Computed values

compound & symmetry & method & minimum direct gap minus fundamental gap from HSE06 with spin-orbit coupling [eV] & spin–orbit lowering of the HSE06 gap E_g [eV] \\
\hline
mercury thorium telluride (HgThTe₂) & Fm-3m & HSE06 with spin-orbit coupling & 0.01 & 0.12 \\
wurtz-kesterite Ag₂ZnSiS₄ & - & HSE06 with spin-orbit coupling & 0.11 & 0.01 \\